First-principles data

Crystal; Symmetry; Case; Theory; Remark; Principal ¹¹⁵In hyperfine coupling constant of smallest magnitude [MHz]; Principal ¹¹⁵In hyperfine coupling constant of intermediate magnitude [MHz]; ¹¹⁵In hyperfine A-tensor eigenvalue with the largest absolute value [MHz]
bixbyite In2O3; Ia-3; Cr on In's site, charge +2, spin 1/2, on the In site with 6 O at a mean 2.19 Å, about C2 symmetry, nucleus: In with 6 O at 2.09 to 2.37 Å, 3.86 Å from the atom with the most spin, mean of 2 alike; HSE06; the isotropic part lacks core polarization; 28.2; 28.5; 30.0